Measurements on SiO2 (amorphous) find an ionisation energy of 9.4 eV. At the PBEsol level, a (110)-oriented surface of orthorhombic tridymite (SiO2) (space group C222_1, no. 20) (13.0 Å thick film) shows an ionization potential of 6.97 eV.

According to PBEsol, a sheet of WMoTeS3 (remark: doubtful) has an ionization potential of 4.95 eV.

According to PBE+D3(BJ), the (010) surface of Ge2N2O (space group Cmc21) (5.8 Å film) has an ionization potential of 6.40 eV.

At the LAK level, a freestanding sheet of Al2TeSe (remark: doubtful) shows an ionization potential of 5.51 eV.

At the HSE06 level, a Sn_Ga center in a sheet of GaSe (substituted fraction x = 1/18) shows an ionization potential of 4.14 eV.

At the revPBE+D3(BJ) level, the Sb2AsS2(110) surface (space group C2/m, no. 12) (7.3 Å thick film) shows an ionization potential of 5.22 eV.

At the WC level, the (0001) surface of β-Si3N4 (space group P63/m) (4.4 Å film) shows an ionization potential of 5.87 eV.

At the PBEsol level, the AlBNSb(11-20) surface (space group P3m1, no. 156) (5.1 Å thick film) shows an ionization potential of 4.55 eV.

At the r²SCAN+rVV10 level, a freestanding sheet of GeBiSbTe4 (space group R3m, no. 160) (1 layer thick) (remark: doubtful) shows an ionization potential of 5.35 eV.

At the HSE06@PBE level, the rutile-type ZrO2(100) surface (7.4 Å thick film) shows an ionization potential of 8.66 eV.

According to PBEsol+D3(BJ), the Zn2STe(11-20) surface (space group P3m1, no. 156) (8.1 Å thick film) has an ionization potential of 5.49 eV.

According to LDA, the (11-20) surface of AlGaP2 (space group P3m1) (3.9 Å film) has an ionization potential of 6.06 eV.

At the PBEsol level, a (100) surface slab of MgSiO3 (roughly 10 angstroms thick, using the ordered phase's crystallographic axes, outermost silicon atoms replaced by titanium) shows an ionization potential of 6.87 eV.

At the LDA level, a freestanding sheet of Sc2Te3 (space group R-3m, no. 166) (1 layer thick) shows an ionization potential of 5.42 eV.

According to PBE, the HfTiO4(001) surface (space group P2/c, no. 13) (5.1 Å thick film) has an ionization potential of 6.14 eV.

At the PBEsol level, the InScN2(11-20) surface (space group P3m1, no. 156) (3.5 Å thick film) shows an ionization potential of 4.54 eV.

At the HSE06@PBE level, a freestanding sheet of GeSb2Te4 shows an ionization potential of 5.05 eV.

At the PBE0@PBE level, the SiGe(100) surface (space group C2/m, no. 12) (H-passivated thin film, t = 12.8 Å) shows an ionization potential of 5.21 eV.

According to vdW-DF-cx, a freestanding sheet of portlandite CaH2O2 (4-layer slab) has an ionization potential of 4.82 eV.

In experiments on SnS2 (P-3m1), the ionisation energy is 6.44 eV (single crystal, 300 K, slight surface contamination, possible band bending, XPS). According to rev-vdW-DF2, a freestanding sheet of berndtite (SnS2) (space group P-3m1, no. 164) (1 layer thick) has an ionization potential of 6.92 eV.

At the PBEsol level, the monoclinic InGaO3(100) surface (space group C2/m, no. 12) (6.3 Å thick film) shows an ionization potential of 6.81 eV.

At the vdW-DF-C09 level, a freestanding sheet of ScBiSb2Se3Te3 (space group Pm, no. 6) (1 layer thick) (remark: doubtful) shows an ionization potential of 5.59 eV.

According to PBEsol, the (11-20) surface of GaAl2AsSb2 (space group P3m1) (4.3 Å film) has an ionization potential of 5.07 eV.

At the RPBE level, the RbBr(110) surface (space group Pm-3m, no. 221) (5.6 Å thick film) shows an ionization potential of 5.17 eV.